* GeScSbS4 (space group I-4m2): SevenNet-l3i5 (machine-learned potential) (remark: without LO-TO splitting) highest Γ-point phonon frequency 270 cm-1
* HfSSe (space group P3m1), -0.5% biaxial strain in the (0001) plane: rev-vdW-DF2 strain energy per atom 0.589 meV atom⁻¹, mean in-plane normal stress in the tension-positive convention -0.824 GPa
* NiCoTaSi2 (space group I-4m2): SevenNet-0 (machine-learned potential) (remark: doubtful: it relaxed to a cell whose proportions differ from the given one's by over 8%) frequency of the lowest Γ-point optical mode (negative values denote imaginary frequencies) 81.00 cm-1
* SnBaN3 (space group Pm-3m): vdW-DF2 DOS near EF (about ±0.4 eV) 1.112 states/eV per atom